Q: What does HSE06 on r²SCAN geometries give for an In atom (neighbours O at 2.02, 2.06, 2.06 and 2.09 Å; nearest metal Ga at 3.29 Å; 2.39 Å from the defect) at an O vacancy (charge +2; the missing O was bonded to 1 In, 1 Ga and 1 Zn; nearest metals Ga at 2.1 Å, In at 2.4 Å, Zn at 2.4 Å, Zn at 2.8 Å and In at 3.2 Å) in low-density a-InGaZnO$_4$ model with ρ = 5.24 g·cm⁻³ (remark: such values missed their lab check, which had only other elements; a learned potential made the glass)?
A: The quadrupole coupling C_Q of ¹¹⁵In is 399 MHz and the field-gradient asymmetry η is 0.10.

Task: estimate the LAK on r²SCAN geometries result for an In atom (bonded to 6 O at 2.15 to 2.48 Å) in non-crystalline In–Ga–Zn oxide with [In]:[Ga]:[Zn] = 2:2:1 (defect-free quenched configuration #7) (remark: such values missed their lab check, which had only other elements; a learned potential made the glass; the sign means little, as η is near 1).
Answer: quadrupole coupling C_Q of ¹¹⁵In -176 MHz

Q: What does HSE06 on r²SCAN geometries give for an In atom (bonded to 6 O at 2.15 to 2.27 Å) in non-crystalline In–Ga–Zn oxide with [In]:[Ga]:[Zn] = 2:1:1 (defect-free quenched configuration #1) (remark: such values missed their lab check, which had only other elements; a learned potential made the glass)?
A: The quadrupole coupling C_Q of ¹¹⁵In is -147 MHz.